Simulation summary

Cu2HfSSe2 in C2/m, +2.4% uniaxial strain along [010] by PBEsol => volume 19.6 A^3/atom
HfFe5 in F-43m, +1% biaxial strain in the (001) plane by r2SCAN => volume 13.5 A^3/atom
CdZn3S4 in I-42m by PBEsol => volume 20.4 A^3/atom
PdAg2Se2 in Immm, orthorhombic by PET-OMAD-S (machine-learned potential) => volume 18.7 A^3/atom
GaCu4Mg3 in I4/mmm, tetragonal by r2SCAN => volume 14.5 A^3/atom
W4Ge3Si5 in Cm, monoclinic, (010) plane strained biaxially by +3.6% by PET-MAD-S 1.6 (machine-learned potential) => volume 14.8 A^3/atom
GaZn2Ca3 in P-3m1, trigonal, (10-10) plane strained biaxially by +1% by MACE-MPA-0 (machine-learned potential) => volume 25.3 A^3/atom
Ni3CoV4Si4 in Pmm2, orthorhombic, 8 GPa by r2SCAN => volume 12.9 A^3/atom
Sn2AuPdLa in P4/nmm, tetragonal, +1.5% axial strain in the [110] direction by r2SCAN => volume 23.6 A^3/atom
Ni3SrB in Imma, orthorhombic by HISS => volume 14.6 A^3/atom
Ba4AsTe2I in I4/mmm, tetragonal by PBEsol => volume 41.1 A^3/atom
NbCo4Al5 in P4/mmm by PBEsol => volume 12.3 A^3/atom